DFT results

trigonal CsSnBiBr$_{6}$ (P$\bar{3}$1c) | DFT-HSE06 | E$_{form}$ -1.14 eV atom⁻¹
monoclinic Mg$_{2}$Cd$_{2}$ZnTe$_{5}$ (Cm) | MACE-MPA-0 (machine-learned potential) | E$_{form}$ -0.65 eV atom⁻¹
tetragonal MgAu$_{4}$As$_{2}$ (P4$_{2}$/mnm) | r2SCAN-L (remark: doubtful: it includes the strain energy of another functional's geometry) | E$_{form}$ 0.06 eV atom⁻¹
orthorhombic Sc$_{4}$La$_{4}$Sb$_{3}$As (Amm2) | DFT-r2SCAN | E$_{form}$ -0.86 eV atom⁻¹
rhombohedral KNa$_{2}$YCl$_{6}$ (R3) | DFT-PBEsol | E$_{form}$ -2.11 eV atom⁻¹
tetragonal Ba$_{2}$CuO$_{2}$ClBr (I4mm) | AM05 | E$_{form}$ -2.12 eV atom⁻¹
InSb (C2/m) | PET-MAD-S 1.6 (machine-learned potential) (remark: doubtful: it relaxed to a cell whose proportions differ from the given one's by over 8%) | E$_{form}$ 0.13 eV atom⁻¹ [measured: InSb (ZnS type, F-43m): formation enthalpy = -30.7 kJ/mol, or -0.159 eV/atom (298 K)]
KNiRhCl6 (P-31m) | DFT-PBEsol | E$_{form}$ -0.91 eV atom⁻¹
trigonal Hg$_{3}$SSe$_{2}$ (P3m1) | PET-OMAD-S+D3(BJ) (machine-learned potential) | E$_{form}$ -0.16 eV atom⁻¹
MnInAsSe (R3m) | LAK (remark: not the ground state; doubtful: it includes the strain energy of another functional's geometry) | E$_{form}$ -0.67 eV atom⁻¹
rhombohedral NbW$_{6}$Al (R$\bar{3}$m) | DFT-HSE06 | E$_{form}$ 0.03 eV atom⁻¹
tetragonal Gd$_{4}$Fe$_{3}$ReSi$_{4}$ (I$\bar{4}$2m) | DFT-PBEsol | E$_{form}$ -0.62 eV atom⁻¹
rhombohedral Hg$_{4}$ZnSeTe$_{4}$ (R3m) | SevenNet-l3i5 (machine-learned potential) | E$_{form}$ -0.23 eV atom⁻¹
rhombohedral Hf$_{3}$Zr$_{3}$PtLi (R3) | optPBE-vdW | E$_{form}$ -0.12 eV atom⁻¹
rhombohedral Nb$_{3}$WSeTe$_{7}$ (R3m) | OFR2 (remark: doubtful: it includes the strain energy of another functional's geometry) | E$_{form}$ -0.43 eV atom⁻¹
tetragonal Sr$_{3}$Hf$_{2}$S$_{7}$ (I4/mmm) | DFT-HSE06 | E$_{form}$ -1.94 eV atom⁻¹